{"compound": "cubic SrTiO3 (Pm-3m) with Mo on 6.25% of the Ti sites (1.0×10²¹ cm⁻³)", "system": "periodic array of neutral dopants, at the undoped r2SCAN lattice, site symmetry m-3m, no spin-orbit coupling", "method": "TASK on r2SCAN geometries", "remark": "not checked against measurements; another form is close in energy, and other methods may prefer it; its carriers are neither clearly free nor bound", "computed average position of the spin-majority impurity-derived gap band with respect to the valence band top [eV]": 2.39, "computed lowest energy of the dopant-induced majority-spin band in the gap, referenced to the top of the valence band [eV]": 2.16, "computed upper edge of the majority-spin impurity band in the gap, measured from the valence band maximum [eV]": 2.59, "in-gap impurity band filling (majority spin) [%]": 67, "percentage molybdenum character of the dopant-induced in-gap band in the majority spin channel [%]": 55, "contribution of the atoms neighboring Mo to the majority-spin in-gap impurity band [%]": 14}
{"compound": "2H-WS2 (P63/mmc) substitutionally doped with chlorine to 3.7×10²⁰ cm⁻³ (1% of the sulfur sites)", "system": "bulk vdW solid, neutral dopant array, undoped-host lattice parameters from r2SCAN+rVV10, site point group m, SOC off", "method": "r2SCAN on r2SCAN+rVV10 geometries", "remark": "not checked against measurements; another form is close in energy, and other methods may prefer it", "computed average position of the spin-majority impurity-derived gap band with respect to the valence band top [eV]": 0.76, "computed lowest energy of the dopant-induced majority-spin band in the gap, referenced to the top of the valence band [eV]": 0.72, "computed upper edge of the majority-spin impurity band in the gap, measured from the valence band maximum [eV]": 0.78, "in-gap impurity band filling (majority spin) [%]": 100, "percentage chlorine character of the dopant-induced in-gap band in the majority spin channel [%]": 11, "contribution of the atoms neighboring Cl to the majority-spin in-gap impurity band [%]": 58}
{"compound": "monoclinic β polymorph of Ga2O3 (C2/m) with Ga-site Ta doping (site fraction 4.17%, dopant density 1.6×10²¹/cm³)", "system": "dopants: neutral and periodic, site neighbors: 6 O, lattice: undoped r2SCAN, site symmetry: m, SOC: off", "method": "TASK on r2SCAN geometries", "remark": "not checked against measurements; dopant states pin the Fermi level, so the carrier count is an estimate", "computed average position of the spin-majority impurity-derived gap band with respect to the valence band top [eV]": 4.00, "computed lowest energy of the dopant-induced majority-spin band in the gap, referenced to the top of the valence band [eV]": 3.89, "computed upper edge of the majority-spin impurity band in the gap, measured from the valence band maximum [eV]": 4.05, "in-gap impurity band filling (majority spin) [%]": 100, "percentage tantalum character of the dopant-induced in-gap band in the majority spin channel [%]": 78, "contribution of the atoms neighboring Ta to the majority-spin in-gap impurity band [%]": 9}
{"compound": "Zr-doped GaAs (F-43m, 6.25% of Ga sites substituted, 1.4×10²¹ cm⁻³)", "system": "periodic neutral impurities, r2SCAN lattice of the undoped host, spin-orbit coupling neglected", "method": "TASK on r2SCAN geometries", "remark": "not checked against measurements", "computed average position of the spin-majority impurity-derived gap band with respect to the valence band top [eV]": 1.51, "computed lowest energy of the dopant-induced majority-spin band in the gap, referenced to the top of the valence band [eV]": 1.30, "computed upper edge of the majority-spin impurity band in the gap, measured from the valence band maximum [eV]": 1.65, "in-gap impurity band filling (majority spin) [%]": 50, "percentage zirconium character of the dopant-induced in-gap band in the majority spin channel [%]": 70, "contribution of the atoms neighboring Zr to the majority-spin in-gap impurity band [%]": 4}
{"compound": "In2O3 (Ia-3) with Pb on 3.12% of the In sites (9.5×10²⁰ cm⁻³)", "system": "periodic array of neutral dopants, site beside 6 O, at the undoped r2SCAN lattice, site symmetry 2, no spin-orbit coupling", "method": "TASK on r2SCAN geometries", "remark": "not checked against measurements; another form is close in energy, and other methods may prefer it; its carriers are neither clearly free nor bound", "computed average position of the spin-majority impurity-derived gap band with respect to the valence band top [eV]": 2.58, "computed lowest energy of the dopant-induced majority-spin band in the gap, referenced to the top of the valence band [eV]": 2.12, "computed upper edge of the majority-spin impurity band in the gap, measured from the valence band maximum [eV]": 2.69, "in-gap impurity band filling (majority spin) [%]": 94, "percentage lead character of the dopant-induced in-gap band in the majority spin channel [%]": 34, "contribution of the atoms neighboring Pb to the majority-spin in-gap impurity band [%]": 44}
{"compound": "ZnO (space group P63mc) doped with 2.6×10²¹ cm⁻³ Mo (6.25% of the Zn sublattice)", "system": "neutral dopant array, unrelaxed cell (undoped r2SCAN lattice), site symmetry m, SOC off", "method": "LAK on r2SCAN geometries", "remark": "not checked against measurements; another form is close in energy, and other methods may prefer it", "computed average position of the spin-majority impurity-derived gap band with respect to the valence band top [eV]": 1.08, "computed lowest energy of the dopant-induced majority-spin band in the gap, referenced to the top of the valence band [eV]": 0.93, "computed upper edge of the majority-spin impurity band in the gap, measured from the valence band maximum [eV]": 1.26, "in-gap impurity band filling (majority spin) [%]": 100, "percentage molybdenum character of the dopant-induced in-gap band in the majority spin channel [%]": 73, "contribution of the atoms neighboring Mo to the majority-spin in-gap impurity band [%]": 16}
{"compound": "2H-MoSe2 (P63/mmc) with I on 6.25% of the Se sites (2.0×10²¹ cm⁻³)", "system": "bulk layered crystal, periodic array of neutral dopants, at the undoped r2SCAN+rVV10 lattice, no spin-orbit coupling", "method": "LAK on r2SCAN+rVV10 geometries", "remark": "not checked against measurements; its carriers are neither clearly free nor bound", "computed average position of the spin-majority impurity-derived gap band with respect to the valence band top [eV]": 0.92, "computed lowest energy of the dopant-induced majority-spin band in the gap, referenced to the top of the valence band [eV]": 0.50, "computed upper edge of the majority-spin impurity band in the gap, measured from the valence band maximum [eV]": 1.42, "in-gap impurity band filling (majority spin) [%]": 70, "percentage iodine character of the dopant-induced in-gap band in the majority spin channel [%]": 9, "contribution of the atoms neighboring I to the majority-spin in-gap impurity band [%]": 71}
{"compound": "2H-MoSe2 (P63/mmc) substitutionally doped with fluorine to 6.7×10²⁰ cm⁻³ (2.08% of the selenium sites)", "system": "bulk vdW solid, neutral dopant array, undoped-host lattice parameters from r2SCAN+rVV10, site point group m, SOC off", "method": "r2SCAN on r2SCAN+rVV10 geometries", "remark": "not checked against measurements; another form is close in energy, and other methods may prefer it", "computed average position of the spin-majority impurity-derived gap band with respect to the valence band top [eV]": 0.32, "computed lowest energy of the dopant-induced majority-spin band in the gap, referenced to the top of the valence band [eV]": 0.28, "computed upper edge of the majority-spin impurity band in the gap, measured from the valence band maximum [eV]": 0.34, "in-gap impurity band filling (majority spin) [%]": 100, "percentage fluorine character of the dopant-induced in-gap band in the majority spin channel [%]": 5, "contribution of the atoms neighboring F to the majority-spin in-gap impurity band [%]": 62}
{"compound": "Pb-doped InGaZnO4 (R3m, 6.25% of In sites, 7.7×10²⁰ cm⁻³)", "system": "crystal with separate Ga and Zn layers, neutral dopants in a periodic supercell, undoped r2SCAN lattice parameters, without SOC", "method": "r2SCAN", "remark": "not checked against measurements; its carriers are neither clearly free nor bound", "computed average position of the spin-majority impurity-derived gap band with respect to the valence band top [eV]": 1.44, "computed lowest energy of the dopant-induced majority-spin band in the gap, referenced to the top of the valence band [eV]": 1.15, "computed upper edge of the majority-spin impurity band in the gap, measured from the valence band maximum [eV]": 1.50, "in-gap impurity band filling (majority spin) [%]": 96, "percentage lead character of the dopant-induced in-gap band in the majority spin channel [%]": 33, "contribution of the atoms neighboring Pb to the majority-spin in-gap impurity band [%]": 49}
{"compound": "cubic SiC (3C, F-43m) with 3.12% of the silicon atoms replaced by thallium (1.5×10²¹ cm⁻³)", "system": "periodic neutral impurities, r2SCAN lattice of the undoped host, spin-orbit coupling neglected", "method": "LAK on r2SCAN geometries", "remark": "not checked against measurements; its carriers are neither clearly free nor bound; the valence band edge is ill-defined", "computed average position of the spin-majority impurity-derived gap band with respect to the valence band top [eV]": 0.11, "computed lowest energy of the dopant-induced majority-spin band in the gap, referenced to the top of the valence band [eV]": -0.02, "computed upper edge of the majority-spin impurity band in the gap, measured from the valence band maximum [eV]": 0.25, "in-gap impurity band filling (majority spin) [%]": 100, "percentage thallium character of the dopant-induced in-gap band in the majority spin channel [%]": 13, "contribution of the atoms neighboring Tl to the majority-spin in-gap impurity band [%]": 31}
{"compound": "Pb-substituted InGaZnO4 (R3m, 11.1% of the Ga sublattice, 1.4×10²¹ cm⁻³)", "system": "crystal with separate Ga and Zn layers, neutral dopants in a periodic supercell, undoped r2SCAN lattice parameters, without SOC", "method": "LAK on r2SCAN geometries", "remark": "not checked against measurements; its carriers are neither clearly free nor bound", "computed average position of the spin-majority impurity-derived gap band with respect to the valence band top [eV]": 1.40, "computed lowest energy of the dopant-induced majority-spin band in the gap, referenced to the top of the valence band [eV]": 0.98, "computed upper edge of the majority-spin impurity band in the gap, measured from the valence band maximum [eV]": 1.50, "in-gap impurity band filling (majority spin) [%]": 96, "percentage lead character of the dopant-induced in-gap band in the majority spin channel [%]": 33, "contribution of the atoms neighboring Pb to the majority-spin in-gap impurity band [%]": 48}
{"compound": "F-43m 3C-SiC with 1.56% Zn occupancy of the Si site (7.6×10²⁰ cm⁻³)", "system": "periodic neutral impurities, r2SCAN lattice of the undoped host, spin-orbit coupling neglected", "method": "r2SCAN", "remark": "not checked against measurements; the valence band edge is ill-defined", "computed average position of the spin-majority impurity-derived gap band with respect to the valence band top [eV]": 0.06, "computed lowest energy of the dopant-induced majority-spin band in the gap, referenced to the top of the valence band [eV]": -0.01, "computed upper edge of the majority-spin impurity band in the gap, measured from the valence band maximum [eV]": 0.14, "in-gap impurity band filling (majority spin) [%]": 100, "percentage zinc character of the dopant-induced in-gap band in the majority spin channel [%]": 9, "contribution of the atoms neighboring Zn to the majority-spin in-gap impurity band [%]": 25}
{"compound": "cubic SiC (3C, F-43m) with 3.12% of the silicon atoms replaced by cadmium (1.5×10²¹ cm⁻³)", "system": "periodic neutral impurities, r2SCAN lattice of the undoped host, spin-orbit coupling neglected", "method": "TASK on r2SCAN geometries", "remark": "not checked against measurements; the valence band edge is ill-defined", "computed average position of the spin-majority impurity-derived gap band with respect to the valence band top [eV]": 0.16, "computed lowest energy of the dopant-induced majority-spin band in the gap, referenced to the top of the valence band [eV]": 0.04, "computed upper edge of the majority-spin impurity band in the gap, measured from the valence band maximum [eV]": 0.28, "in-gap impurity band filling (majority spin) [%]": 100, "percentage cadmium character of the dopant-induced in-gap band in the majority spin channel [%]": 14, "contribution of the atoms neighboring Cd to the majority-spin in-gap impurity band [%]": 33}
{"compound": "3C-SiC (F-43m) with Tl on 1.56% of the Si sites (7.6×10²⁰ cm⁻³)", "system": "periodic array of neutral dopants, at the undoped r2SCAN lattice, no spin-orbit coupling", "method": "r2SCAN", "remark": "not checked against measurements; its carriers are neither clearly free nor bound; the valence band edge is ill-defined", "computed average position of the spin-majority impurity-derived gap band with respect to the valence band top [eV]": 0.09, "computed lowest energy of the dopant-induced majority-spin band in the gap, referenced to the top of the valence band [eV]": -0.05, "computed upper edge of the majority-spin impurity band in the gap, measured from the valence band maximum [eV]": 0.19, "in-gap impurity band filling (majority spin) [%]": 99, "percentage thallium character of the dopant-induced in-gap band in the majority spin channel [%]": 11, "contribution of the atoms neighboring Tl to the majority-spin in-gap impurity band [%]": 27}
{"compound": "AlN (P63mc) with Se on 2.78% of the N sites (1.3×10²¹ cm⁻³)", "system": "periodic array of neutral dopants, at the undoped r2SCAN lattice, site symmetry m, no spin-orbit coupling", "method": "r2SCAN", "remark": "not checked against measurements", "computed average position of the spin-majority impurity-derived gap band with respect to the valence band top [eV]": 3.80, "computed lowest energy of the dopant-induced majority-spin band in the gap, referenced to the top of the valence band [eV]": 3.64, "computed upper edge of the majority-spin impurity band in the gap, measured from the valence band maximum [eV]": 3.88, "in-gap impurity band filling (majority spin) [%]": 100, "percentage selenium character of the dopant-induced in-gap band in the majority spin channel [%]": 0.0, "contribution of the atoms neighboring Se to the majority-spin in-gap impurity band [%]": 22}